Computed values

With rev-vdW-DF2, we obtain for 1T-NbTe2 (P-3m1) (-0.5% uniaxial strain along [1-100]) a calculated band gap of 0.00 eV. In the lab, unstrained NbTe2 (phase not stated) shows a band gap of 0 eV (metallic, no gap).
With PET-OMAD-S (machine-learned potential), we obtain for Cs2PdSe2 (Immm, orthorhombic) (remark: without LO-TO splitting) a highest zone-center phonon frequency of 229 cm-1.
With HSE06, we obtain for SrCdZn2In (Imm2) a density of states within about 0.2 eV of the Fermi level of 0.381 states/eV per atom.
Calculations on RbMgSb (P4/nmm, tetragonal) with GGA-PBEsol yield an elastic constant C13 of 13.07 GPa, an elastic constant C33 of 31.45 GPa, an elastic constant C44 of 9.85 GPa, a Poisson's ratio (Hill average) of 0.241, a longitudinal speed of sound in a polycrystal of 3.250 km/s and a transverse speed of sound in a polycrystal of 1.898 km/s.
Calculations on tungsten monophosphide (I41md, tetragonal) with GGA-PBEsol yield a density of states within about 0.2 eV of the Fermi level of 0.529 states/eV per atom, a mean Fermi velocity of 4.817 10⁵ m/s, a Drude plasma energy (mean over directions) of 5.079 eV, a Drude plasma energy (in the basal plane) of 4.933 eV, a Drude plasma energy (along c) of 5.360 eV and a resistivity times mean free path, ρλ (mean over directions) of 10.26 10⁻¹⁶ Ω m².
Calculations on Y2Rh3Ge (R-3m, rhombohedral) with HSE06 yield a density of states within about 0.4 eV of the Fermi level of 0.404 states/eV per atom.
With r²SCAN+rVV10, we obtain for Mn2Co2HfZrSi4 (C222) a formation energy of -0.56 eV/atom.
With LDA, we obtain for Cd2MnTe3 (P63mc, hexagonal) (remark: not the ground state) a largest spin moment on one atom of 4.223 μB.
With r²SCAN, we obtain for NbAuPd (Cmme) (remark: without LO-TO splitting) a highest zone-center phonon frequency of 246 cm-1.
Calculations on Ba2Te2SeS (P1) (-2.4% biaxial strain in the (001) plane) with PET-OMat-S (machine-learned potential) yield an energy relative to the unstrained cell of 7.182 meV/atom and a mean in-plane stress, positive in tension of -1.240 GPa.
Calculations on TaWS4 (P-6m2, hexagonal) with r²SCAN+rVV10 (remark: doubtful: it includes the strain energy of another functional's geometry) yield a formation energy of -1.10 eV/atom.
With HSE06+BSE, we obtain for K3ScNb2O8 (P-3m1, trigonal) (keeping the K3LuNb2O8 lattice) a binding energy of the lowest direct exciton of 1.413 eV, an energy of the lowest bright exciton of 4.409 eV and a refractive index at 589 nm with excitons of 1.917.
With GGA-PBEsol, we obtain for Na2GeSeTe (P21/m, monoclinic) a bulk modulus of 20 GPa.
Calculations on TaSe2H (R3m, rhombohedral) with r²SCAN+D3(BJ) yield a formation energy of -0.86 eV/atom.
Calculations on germanium-III (ε_biax = +3% in the (001) plane, all other strains zero) with GGA-PBEsol yield a lowest optical phonon at the zone centre (negative if imaginary) of 51.43 cm⁻¹.
With HSE06, we obtain for TiNH (F-43m, cubic) (+1.5% shear deformation between [001] and [110]) (remark: without LO-TO splitting) a highest zone-center phonon frequency of 1216 cm-1.
With GGA-PBEsol, we obtain for Li2CuNi5 (I4/mmm, tetragonal) a net magnetic moment of 0.17 μB/atom.
Calculations on Zr3C2N (I4/mmm, tetragonal) with r²SCAN yield a resistivity times mean free path, ρλ (along c) of 14.68 10⁻¹⁶ Ω m².
With LDA, we obtain for Ba2LaTaO6 (C2/m, monoclinic) a volume of 15.5 Å³/atom.
With vdW-DF-C09, we obtain for TiVMoTe6 (Cm, monoclinic) (remark: doubtful: the cell and its end members may not have kept one structure) an energy of mixing from V2MoTe6 and Ti2MoTe6 in the C2/m structure of 3.292 meV/atom.
With GGA-PBEsol, we obtain for TaAgPtZn (I-4m2, tetragonal) a lowest optical phonon at the zone centre (negative if imaginary) of 107.3 cm⁻¹.
With GGA-PBEsol, we obtain for SrCu2O4 (Pmna, orthorhombic) a lowest optical phonon at the zone centre (negative if imaginary) of 64.80 cm⁻¹.
Calculations on Ba3SrAsSbBr2 (Pm, monoclinic) with PET-MAD-S 1.6 (machine-learned potential) yield a bulk modulus of 24 GPa.
Calculations on Ca3PBr3 (Pm-3m, cubic) with GGA-PBEsol yield a lowest optical phonon at the zone centre (negative if imaginary) of 37.72 cm⁻¹, a mean electronic relative permittivity of 5.191, a long-wavelength refractive index (mean over directions) of 2.278 and a birefringence (extraordinary less ordinary index) of 0.000.